According to MACE-MPA-0 (machine-learned potential), a (1 0 0) slab of LaSi₂TaO₈ (I4̄m2) (3.5 Å film) has an E_surf of 0.78 J/m^2.

At the DFT (PBE) level, a (1 0 0) slab of Ga₆P₃Sb₂As (C2) (18.4 Å film) shows an E_surf of 0.49 J/m^2.

According to DFT (PBE), a (0 0 1) slab of Ca₂Ag₇ (Cmcm) (21.4 Å film) has an E_surf of 0.74 J/m^2.

At the DFT (PBEsol) level, a (0001) slab of C40 TaSi₂ (8.8 Å film) (remark: doubtful: it includes the strain energy of another functional's geometry) shows an E_surf of 2.63 J/m^2.

At the PET-OMat-S (machine-learned potential) level, a (0 1 0) slab of AuCuSn₂ (Pnnm) (10.9 Å film) shows an E_surf of 0.58 J/m^2.

At the DFT (PBE) level, a (0 1 0) slab of Pt2Mo-type VNi₂ (Immm) (7.1 Å film) shows an E_surf of 2.81 J/m^2.

According to rSCAN, the (110) surface of Ba2Te3 (I41md) (7.0 Å film) (remark: doubtful: it includes the strain energy of another functional's geometry) has an E_surf of 0.37 J/m^2.

According to SevenNet-l3i5 (machine-learned potential), the (001) surface of PtCu4 (Immm) (13.0 Å film) has an E_surf of 1.83 J/m^2.

According to DFT (r2SCAN), a (1 1 0) slab of Heusler ScCu₂In (Fm3̄m) (4.5 Å film) (remark: doubtful: it includes the strain energy of another functional's geometry) has an E_surf of 1.42 J/m^2.

According to DFT (PBEsol), a (0 1 0) slab of MgCd₂S₃ (Imm2) (12.2 Å film) has an E_surf of 0.45 J/m^2.

According to DFT (PBEsol), the (10-10) surface of MgAl (R-3m) (10.5 Å film) has an E_surf of 0.87 J/m^2.

According to DFT (LDA), a (0 1 0) slab of brookite (TiO₂) (9.2 Å film) (remark: doubtful: it includes the strain energy of another functional's geometry) has an E_surf of 1.26 J/m^2. In experiments on TiO2 (brookite, Pbca), the mean surface energy is 1 J/m² (calorimetry).

According to DFT (LDA), a (112̄0) slab of HfZrNi₂Sn₂ (R3m) (4.2 Å film) has an E_surf of 2.04 J/m^2.

According to Stillinger-Weber (force field), a (0 1 0) slab of Cd₂SSe (Pmc2₁) (21.9 Å film) has an E_surf of 0.70 J/m^2.

According to DFT (PBE), a (1 0 0) slab of SrBr₂ (Pnma) (11.5 Å film) has an E_surf of 0.10 J/m^2.

According to DFT (r2SCAN), a (112̄0) slab of InGa₂SbAs₂ (P3m1) (4.3 Å film) (remark: doubtful: it includes the strain energy of another functional's geometry) has an E_surf of 0.45 J/m^2.

At the MS2 level, the (10-10) surface of Ag2F (P-3m1) (5.0 Å film) (remark: doubtful: it includes the strain energy of another functional's geometry) shows an E_surf of 0.61 J/m^2.

At the DFT (PBEsol) level, a (1 1 0) slab of W₆C₅ (C2/m) (4.4 Å film) shows an E_surf of 2.76 J/m^2.

According to MACE-MPA-0 (machine-learned potential), the (010) surface of HfTa2ZrNbC5 (Imm2) (6.8 Å film) has an E_surf of 1.95 J/m^2.

At the MACE-MPA-0 (machine-learned potential) level, a (112̄0) slab of CuPt-ordered InGaSb₂ (4.4 Å film) shows an E_surf of 0.34 J/m^2.

At the DFT (PBE) level, a (0 1 0) slab of Na₂Bi₂S₃Te (Cm) (6.3 Å film) shows an E_surf of 0.50 J/m^2.

According to PBEsol+D3(BJ), a (1 1 1) slab of antifluorite Mg₂Ge (14.8 Å film) has an E_surf of 1.01 J/m^2.

At the PET-MAD-S 1.6 (machine-learned potential) level, a (112̄0) slab of Cd₂AsCl (P3m1) (4.5 Å film) shows an E_surf of 0.18 J/m^2.

According to DFT (PBE), the (11-20) surface of Al2GaAs3 (P3m1) (4.0 Å film) (remark: doubtful: it includes the strain energy of another functional's geometry) has an E_surf of 0.53 J/m^2.

At the PW91 level, the (100) surface of KCoMnAs2 (I-4m2) (7.6 Å film) (remark: doubtful: it includes the strain energy of another functional's geometry) shows an E_surf of 0.86 J/m^2.

According to DFT (r2SCAN), a (112̄0) slab of Si₂CGe (P3m1) (6.9 Å film) has an E_surf of 0.42 J/m^2.

According to CHGNet 0.3.0 (machine-learned potential), a (0 0 1) slab of rock-salt CsCl (Fm3̄m) (7.1 Å film) has an E_surf of 0.08 J/m^2.

At the DFT (PBEsol) level, a (1 0 0) slab of Co₂GeSi (P2₁) (4.5 Å film) shows an E_surf of 1.73 J/m^2.

According to MACE-MPA-0 (machine-learned potential), a (0 1 0) slab of thenardite (Na₂SO₄) (9.8 Å film) has an E_surf of 0.46 J/m^2.

According to DFT (r2SCAN), a (112̄0) slab of Ti₃NbAl₂C₂ (P3m1) (4.6 Å film) (remark: doubtful: it includes the strain energy of another functional's geometry) has an E_surf of 2.60 J/m^2.

At the MACE-MPA-0 (machine-learned potential) level, a (1 1 0) slab of Ti₂AgZn (P4/mmm) (6.0 Å film) shows an E_surf of 1.46 J/m^2.

According to PW91, a (0001) slab of TaNb₂Ru₉ (P3̄m1) (20.0 Å film) (remark: doubtful: it includes the strain energy of another functional's geometry) has an E_surf of 2.32 J/m^2.